First-principles data

Calculations on AgAuSn3 (C2/c, monoclinic) with r2SCAN meta-GGA yield an E_form of 0.02 eV atom⁻¹.
Calculations on C9H10NO9Sm (P-1) with r2SCAN+rVV10 yield an E_form of -0.97 eV atom⁻¹.
Calculations on Ag5Se6Sn (C2/m, monoclinic) with r2SCAN meta-GGA yield an E_form of -0.18 eV atom⁻¹.
With r2SCAN+U, we obtain for F7KVZr (Pnna, orthorhombic) an E_form of -3.59 eV atom⁻¹.
Calculations on Bi2Ca4Te (I-42d, tetragonal) with r2SCAN+rVV10 yield an E_form of -1.32 eV atom⁻¹.
With r2SCAN meta-GGA, we obtain for AuInPt14 (Amm2, orthorhombic) an E_form of -0.05 eV atom⁻¹.
Calculations on Pt6SnSb (P4/mmm) with r2SCAN meta-GGA yield an E_form of -0.25 eV atom⁻¹.
With r2SCAN meta-GGA, we obtain for AgGe3La2Zn4 (P-4m2, tetragonal) an E_form of -0.51 eV atom⁻¹.
With r2SCAN meta-GGA, we obtain for CoIr2La8Rh (P2/m, monoclinic) an E_form of -0.48 eV atom⁻¹.
Calculations on C18H38Cl4CrO4Zn2 (P-1, triclinic) with r2SCAN+rVV10 yield an E_form of -0.35 eV atom⁻¹.
Calculations on Ag4Al3 (Cm) with r2SCAN meta-GGA yield an E_form of -0.02 eV atom⁻¹.
With r2SCAN+rVV10, we obtain for K4PbSe6Si2 (C2, monoclinic) an E_form of -1.09 eV atom⁻¹.
With r2SCAN+rVV10, we obtain for Cs2Hg3Cl8 (C2/m) an E_form of -1.30 eV atom⁻¹.
Calculations on CeO8P2Rb3 (P-3m1, trigonal) with r2SCAN+U yield an E_form of -2.85 eV atom⁻¹.
With r2SCAN+U, we obtain for FrMnP4O12 (P21) an E_form of -2.40 eV atom⁻¹.
With r2SCAN meta-GGA, we obtain for IrNb2Si2 (C2/m, monoclinic) an E_form of -0.73 eV atom⁻¹.
Calculations on F10Tl4Zn3 (I4/mmm, tetragonal) with r2SCAN meta-GGA yield an E_form of -2.30 eV atom⁻¹.
With r2SCAN meta-GGA, we obtain for Ta2V3Pt (P63/mmc) an E_form of -0.40 eV atom⁻¹.
With r2SCAN meta-GGA, we obtain for Co2Fe3Ni3 (Immm, orthorhombic) an E_form of -0.06 eV atom⁻¹.
With r2SCAN meta-GGA, we obtain for In5La6Mg (Cmmm, orthorhombic) an E_form of -0.57 eV atom⁻¹.
Calculations on Gd4N2Se2S (C2/m) with r2SCAN meta-GGA yield an E_form of -2.10 eV atom⁻¹.
Calculations on MnZn2 (I4/mmm) with r2SCAN meta-GGA yield an E_form of -0.08 eV atom⁻¹.
Calculations on Cl6KPuSn (P42nm, tetragonal) with r2SCAN+U yield an E_form of -1.94 eV atom⁻¹.
With r2SCAN+rVV10, we obtain for CsMgRhCl6 (P312) an E_form of -1.68 eV atom⁻¹.
Calculations on Hf6NO (P-31c, trigonal) with r2SCAN meta-GGA yield an E_form of -1.25 eV atom⁻¹.
Calculations on La2NiSi (R3m) with r2SCAN meta-GGA yield an E_form of -0.57 eV atom⁻¹.
With r2SCAN meta-GGA, we obtain for AuBa3Ca (Pm-3m, cubic) an E_form of -0.30 eV atom⁻¹.
Calculations on PaI4Cl (I4/m) with r2SCAN+rVV10 yield an E_form of -1.23 eV atom⁻¹.
Calculations on Ca3Ga2Si2 (Immm, orthorhombic) with r2SCAN meta-GGA yield an E_form of -0.61 eV atom⁻¹.
Calculations on Cu2Fr2S4Ti (P42/mcm, tetragonal) with r2SCAN+rVV10 yield an E_form of -1.23 eV atom⁻¹.
With r2SCAN+rVV10, we obtain for Bi5Ga2Sr4 (P2/m, monoclinic) an E_form of -0.70 eV atom⁻¹.
Calculations on AgAl5 (Pmmm, orthorhombic) with r2SCAN meta-GGA yield an E_form of 0.03 eV atom⁻¹.